DFT results

According to GFN1-xTB (tight binding), Ti4BN3 (R-3m) has a softest optical mode frequency at q = 0 (negative if unstable) of 111.0 cm^-1. According to r²SCAN, InAlSn2 (P4/mmm) has a softest optical mode frequency at q = 0 (negative if unstable) of 22.83 cm^-1. According to PBEsol, Rb2PdH6 (Fm-3m) (at 3 GPa) has a softest optical mode frequency at q = 0 (negative if unstable) of 91.62 cm^-1, a mean electronic dielectric constant ε_∞ of 3.098, a mean long-wavelength refractive index of 1.760 and a n_e − n_o of 0.000. According to optB88-vdW, IBr (iodine bromide) (Cmcm) (remark: doubtful: it relaxed to a cell whose proportions differ from the given one's by over 8%) has a softest optical mode frequency at q = 0 (negative if unstable) of 30.03 cm^-1. According to r2SCAN+rVV10, MoNb2S6 (R-3) has a softest optical mode frequency at q = 0 (negative if unstable) of -112.2 cm^-1. At the BEEF-vdW level, VNb (Fd-3m) shows a softest optical mode frequency at q = 0 (negative if unstable) of 180.7 cm^-1. According to HSE06, Y3AlO (Pm-3m) has a softest optical mode frequency at q = 0 (negative if unstable) of 155.5 cm^-1. At the r²SCAN level, CsCdTlCl6 (P312) (-0.75% biaxial strain in the (0001) plane) shows a softest optical mode frequency at q = 0 (negative if unstable) of 44.17 cm^-1, a mean electronic dielectric constant ε_∞ of 2.760 and a mean long-wavelength refractive index of 1.661. At the PBEsol level, CuInGeS4 (I-4) (+1% biaxial strain in the (100) plane) shows a softest optical mode frequency at q = 0 (negative if unstable) of 82.23 cm^-1. According to PET-OMAD-S (machine-learned potential), SnSi5 (Imm2) has a softest optical mode frequency at q = 0 (negative if unstable) of 80.90 cm^-1, a direction-averaged lattice contribution to the thermal conductivity at 300 K of 29.16 W m-1 K-1 and a direction-averaged lattice contribution to the thermal conductivity at 300 K with every element isotopically pure of 31.01 W m-1 K-1. At the PET-OMAD-S (machine-learned potential) level, Ta3W2 (R-3m) shows a softest optical mode frequency at q = 0 (negative if unstable) of 124.2 cm^-1. According to optB88-vdW, WAlS4 (Cmmm) has a softest optical mode frequency at q = 0 (negative if unstable) of -128.8 cm^-1. At the SevenNet-l3i5 (machine-learned potential) level, Ga2Al3P3As2 (R3m) shows a softest optical mode frequency at q = 0 (negative if unstable) of 49.22 cm^-1. At the r²SCAN level, Li3PS4 (lithium orthothiophosphate) (I-42m) shows a softest optical mode frequency at q = 0 (negative if unstable) of 103.8 cm^-1, a mean electronic dielectric constant ε_∞ of 3.917, a mean long-wavelength refractive index of 1.979 and a n_e − n_o of 0.043. According to r²SCAN, SrBi2O6 (P-31m) (at 9 GPa) has a softest optical mode frequency at q = 0 (negative if unstable) of 73.40 cm^-1, a mean electronic dielectric constant ε_∞ of 4.127, a mean long-wavelength refractive index of 2.031 and a n_e − n_o of -0.272. According to PBEsol, Ti4AlN2S (P-6m2) has a softest optical mode frequency at q = 0 (negative if unstable) of 129.4 cm^-1, a phonon-limited basal-plane resistivity at 300 K of 23.66 μΩ·cm, a ρ_ph(300 K) along c of 56.26 μΩ·cm, an e-ph coupling constant of 0.413 and an electronic mean free path ℓ at 300 K of 5.252 nm. At the MACE-MPA-0 (machine-learned potential) level, VTi3Si2Ge2 (Pmmm) shows a softest optical mode frequency at q = 0 (negative if unstable) of -40.08 cm^-1. At the r²SCAN level, Hg4ZnS5 (I-4m2) shows a softest optical mode frequency at q = 0 (negative if unstable) of 13.73 cm^-1. According to PBEsol, LuWO4 (P2/c) (at 10 GPa) has a softest optical mode frequency at q = 0 (negative if unstable) of 99.23 cm^-1. According to r²SCAN, CuF3 (copper trifluoride) (R-3c) (+1.2% biaxial strain in the (10-10) plane) has a softest optical mode frequency at q = 0 (negative if unstable) of 90.93 cm^-1. At the r²SCAN level, beta-moly disilicide (+2.4% biaxial strain in the (10-10) plane, other dimensions held) shows a softest optical mode frequency at q = 0 (negative if unstable) of 194.4 cm^-1. At the MACE-MPA-0 (machine-learned potential) level, PtNiCu6 (P4/mmm) shows a softest optical mode frequency at q = 0 (negative if unstable) of 97.48 cm^-1. According to r²SCAN, wadsleyite (dimagnesium silicate) (Imma) has a softest optical mode frequency at q = 0 (negative if unstable) of 190.9 cm^-1. According to rVV10, GeF4 (germanium(IV) fluoride) (I-43m) has a softest optical mode frequency at q = 0 (negative if unstable) of 127.5 cm^-1. At the PET-MAD-S 1.6 (machine-learned potential) level, K3ZnF6 (P-1) (+1.5% biaxial strain in the (001) plane) shows a softest optical mode frequency at q = 0 (negative if unstable) of 43.06 cm^-1. According to PET-MAD-S 1.6+D3(BJ) (machine-learned potential), KCuH2 (I-42d) has a softest optical mode frequency at q = 0 (negative if unstable) of -80.42 cm^-1. At the HSE06 level, Mg2Pb3S3Se2 (R-3m) (+2% biaxial strain in the (10-10) plane) shows a softest optical mode frequency at q = 0 (negative if unstable) of 28.18 cm^-1. At the HSE06 level, NaO2F2 (C2/m) shows a softest optical mode frequency at q = 0 (negative if unstable) of -56.72 cm^-1. At the PET-OMat-S (machine-learned potential) level, α-tin(II) sulfide (+2.4% biaxial strain in the (010) plane) shows a softest optical mode frequency at q = 0 (negative if unstable) of 26.08 cm^-1, a direction-averaged lattice contribution to the thermal conductivity at 300 K of 1.780 W m-1 K-1 and a direction-averaged lattice contribution to the thermal conductivity at 300 K with every element isotopically pure of 1.810 W m-1 K-1. When unstrained SnS (Pnma) is measured, the thermal conductivity is 3.03 W/(m K) (single crystal, 298 K, lattice part, before Se alloying). At the PET-OMAD-S (machine-learned potential) level, YZrBi (I4/mmm) (on the lattice of ScZrBi) shows a softest optical mode frequency at q = 0 (negative if unstable) of 68.82 cm^-1. At the PBEsol level, Ba2BiTaO6 (C2/m) (+1% uniaxial strain along [001]) shows a softest optical mode frequency at q = 0 (negative if unstable) of 64.04 cm^-1, a mean electronic dielectric constant ε_∞ of 5.693 and a mean long-wavelength refractive index of 2.386. At the PBEsol level, Zn2Cd2Se3Te (Pm) shows a softest optical mode frequency at q = 0 (negative if unstable) of 21.27 cm^-1.